First-principles data

formula & space group & method & result \\
\hline
HfIn4C4 & #164 & DFT-r2SCAN & average volume per atom 15.8 Å³/atom \\
sodium hexabromorhenate(IV) (Na2ReBr6) & #148 & r2SCAN+rVV10 & density 4.63 g/cm3; signed distance to the hull of all other phases (positive above) -22 meV/atom; cohesive energy Ec 3.14 eV per atom \\